Simulation summary

| crystal | space group | case | method | remark | result |
|---|---|---|---|---|---|
| Ta₄NbMo₅ | #123 | (110) surface, d_slab = 4.5 Å | r2SCAN | - | average nearest-neighbor distance 2.650 Å; geometric slab thickness excluding atomic radii 2.160 Å; minimum interatomic distance 2.642 Å |
| Ta₂TiO₆ | #136 | (001) surface, d_slab = 17.8 Å | r2SCAN | - | average nearest-neighbor distance 1.957 Å; geometric slab thickness excluding atomic radii 16.64 Å; minimum interatomic distance 1.875 Å |
| CdHg2S3 | Imm2 | (100) surface, 12.4 Å film | HSE06 | - | average nearest-neighbor distance 2.497 Å; geometric slab thickness excluding atomic radii 10.79 Å; minimum interatomic distance 2.462 Å |
| MgPb₄S₂Se₃ | #160 | (112̄0) surface, d_slab = 6.2 Å | HSE06 | doubtful: the cells may differ in a second way, such as a distortion that only some of them made, so their differences needn't come from the stated change | average nearest-neighbor distance 2.648 Å; geometric slab thickness excluding atomic radii 4.389 Å; minimum interatomic distance 2.358 Å |
| SrAu₃ | #166 | (101̄0) surface, d_slab = 12.1 Å | r2SCAN | - | average nearest-neighbor distance 2.849 Å; geometric slab thickness excluding atomic radii 10.55 Å; minimum interatomic distance 2.705 Å |
| Ti₂Ni₂Sn | #136 | (100) surface, d_slab = 10.1 Å | r2SCAN | - | average nearest-neighbor distance 2.483 Å; geometric slab thickness excluding atomic radii 8.874 Å; minimum interatomic distance 2.355 Å |
| InMnF₃ | #40 | (100) surface, d_slab = 8.1 Å | PBEsol | not the ground state | average nearest-neighbor distance 2.038 Å; geometric slab thickness excluding atomic radii 6.763 Å; minimum interatomic distance 1.902 Å |
| MgRuO₄ | #14 | (001) surface, d_slab = 10.0 Å | r2SCAN | - | average nearest-neighbor distance 1.851 Å; geometric slab thickness excluding atomic radii 9.354 Å; minimum interatomic distance 1.743 Å |
| BiAsS3 | Pnma | (001) surface, 6.5 Å film | HSE06 | - | average nearest-neighbor distance 2.434 Å; geometric slab thickness excluding atomic radii 6.440 Å; minimum interatomic distance 2.242 Å |
| Ca₄In₂O | #141 | (110) surface, d_slab = 8.6 Å | r2SCAN | - | average nearest-neighbor distance 2.541 Å; geometric slab thickness excluding atomic radii 7.598 Å; minimum interatomic distance 2.216 Å |
| MgFeRhPt | #216 | (110) surface, d_slab = 8.6 Å | r2SCAN | - | average nearest-neighbor distance 2.582 Å; geometric slab thickness excluding atomic radii 7.106 Å; minimum interatomic distance 2.526 Å |
| Hf₂O | - | thin (001)-oriented layer, ~8 Å thick, outermost Hf replaced by Zr | PBEsol | - | average nearest-neighbor distance 2.171 Å; thickness t measured between outermost atomic centres 6.059 Å; nearest-neighbour separation between a substitutional atom and the host film 2.121 Å |
| Co₃PdNi₂ | #123 | (110) surface, d_slab = 3.5 Å | r2SCAN | - | average nearest-neighbor distance 2.419 Å; geometric slab thickness excluding atomic radii 1.996 Å; minimum interatomic distance 2.372 Å |
| Pt3Cu4 | R3m | (11-20) surface, 5.3 Å film | r2SCAN | - | average nearest-neighbor distance 2.496 Å; geometric slab thickness excluding atomic radii 4.051 Å; minimum interatomic distance 2.412 Å |
| Hf₅TiN₅ | #12 | (100) surface, d_slab = 9.4 Å | r2SCAN | - | average nearest-neighbor distance 2.124 Å; geometric slab thickness excluding atomic radii 7.956 Å; minimum interatomic distance 1.990 Å |
| AgInSn | #216 | (110) surface, d_slab = 4.7 Å | r2SCAN | - | average nearest-neighbor distance 2.849 Å; geometric slab thickness excluding atomic radii 2.427 Å; minimum interatomic distance 2.843 Å |
| WCr | #221 | (110) surface, d_slab = 10.6 Å | r2SCAN | - | average nearest-neighbor distance 2.549 Å; geometric slab thickness excluding atomic radii 8.413 Å; minimum interatomic distance 2.509 Å |
| Ca₃Mg₂Al | #123 | (110) surface, d_slab = 5.4 Å | r2SCAN | - | average nearest-neighbor distance 3.231 Å; geometric slab thickness excluding atomic radii 3.197 Å; minimum interatomic distance 3.198 Å |
| BiSO₃F | #11 | (010) surface, d_slab = 14.2 Å | PBEsol | - | average nearest-neighbor distance 1.778 Å; geometric slab thickness excluding atomic radii 12.67 Å; minimum interatomic distance 1.511 Å |
| K4ZnSb2 | R-3m | (11-20) surface, 8.9 Å film | HSE06 | - | average nearest-neighbor distance 3.044 Å; geometric slab thickness excluding atomic radii 6.153 Å; minimum interatomic distance 2.488 Å |
| Ba₂SrCa | #99 | (110) surface, d_slab = 10.1 Å | r2SCAN | - | average nearest-neighbor distance 4.022 Å; geometric slab thickness excluding atomic radii 7.185 Å; minimum interatomic distance 3.905 Å |
| HfZrMoZn | #216 | (110) surface, d_slab = 7.0 Å | r2SCAN | - | average nearest-neighbor distance 2.791 Å; geometric slab thickness excluding atomic radii 4.671 Å; minimum interatomic distance 2.720 Å |
| FePdP | #129 | (100) surface, d_slab = 10.8 Å | r2SCAN | - | average nearest-neighbor distance 2.266 Å; geometric slab thickness excluding atomic radii 9.897 Å; minimum interatomic distance 2.228 Å |
| LaY4Au5 | P4/mmm | (110) surface, 7.5 Å film | r2SCAN | - | average nearest-neighbor distance 3.013 Å; geometric slab thickness excluding atomic radii 5.378 Å; minimum interatomic distance 2.933 Å |
| orthorhombic magnesium tin nitride | - | (100) surface, d_slab = 5.9 Å | HSE06 | - | average nearest-neighbor distance 1.968 Å; geometric slab thickness excluding atomic radii 3.930 Å; minimum interatomic distance 1.953 Å |
| ScAgGa | - | (100) film, about 9 Å thick ({11-20} on the underlying hexagonal axes), with Pd for the outermost Ag | PBEsol | - | average nearest-neighbor distance 2.641 Å; thickness t measured between outermost atomic centres 6.922 Å; nearest-neighbour separation between a substitutional atom and the host film 2.470 Å |
| IrRhPd | #164 | (101̄0) surface, d_slab = 9.4 Å | r2SCAN | - | average nearest-neighbor distance 2.644 Å; geometric slab thickness excluding atomic radii 8.601 Å; minimum interatomic distance 2.590 Å |
| WMo₃Ru₄ | #187 | (112̄0) surface, d_slab = 6.9 Å | r2SCAN | - | average nearest-neighbor distance 2.587 Å; geometric slab thickness excluding atomic radii 5.302 Å; minimum interatomic distance 2.542 Å |
| MgCd₂S₃ | #71 | (001) surface, d_slab = 11.3 Å | HSE06 | - | average nearest-neighbor distance 2.581 Å; geometric slab thickness excluding atomic radii 9.467 Å; minimum interatomic distance 2.518 Å |
| WRu₄Al₃ | #139 | (100) surface, d_slab = 6.4 Å | r2SCAN | - | average nearest-neighbor distance 2.562 Å; geometric slab thickness excluding atomic radii 4.415 Å; minimum interatomic distance 2.525 Å |
| Pd₈Al | #139 | (001) surface, d_slab = 7.7 Å | r2SCAN | - | average nearest-neighbor distance 2.632 Å; geometric slab thickness excluding atomic radii 5.827 Å; minimum interatomic distance 2.576 Å |
| LaAlGe (lanthanum aluminum germanide) | - | thin (110)-oriented layer, ~8 Å thick, outermost Al replaced by In | PBEsol | - | average nearest-neighbor distance 2.700 Å; thickness t measured between outermost atomic centres 6.334 Å; nearest-neighbour separation between a substitutional atom and the host film 2.681 Å |